First-principles data

BaLi$_{2}$Si [P6$_{3}$/mmc] by TM (remark: doubtful: it includes the strain energy of another functional's geometry) => formation enthalpy -0.27 eV atom⁻¹